Simulation summary

- dried amorphous SiO$_2$ surface with strained, exposed Si and a free OH density of 1.4 nm⁻², C atom (bonded to 2 H and 2 C) of intact adsorbed (2,4-dimethylpentadienyl)(ethylcyclopentadienyl)ruthenium, coverage = 0.69/nm2: HSE06 ΔSCF on r2SCAN+rVV10 geometries (remark: not checked against measurements; one small patch, and a learned potential made the glass; the surface is metastable, as it has a lower form) core-level C 1s binding-energy shift (relative to C bonded to 2 H and 2 C in gaseous Ru(EtCp)(dmpd)) 1.78 eV